[r²SCAN] orthorhombic Ba3SrZr2O8 (Amm2, No. 38) (remark: doubtful): average electron effective mass = 0.55 m_e
[DFT-LDA] WMoO6 (P4cc) (remark: doubtful): average electron effective mass = 0.23 m_e
[GGA-PBEsol] Rb2O6IBr (R3m): average electron effective mass = 0.61 m_e
[GGA-PBEsol] orthorhombic Zn5SSe3Te (Imm2, No. 44): average electron effective mass = 0.10 m_e